First-principles data

aqueous [Ag(S2O3)2]³⁻, linear, singlet, ligand bound by 2 S; ligand, in any protonation state: thiosulfate by ωB97M-V/SMD//B3LYP-D4 with no outer waters -> WBI(Ag–S_ligand) 0.37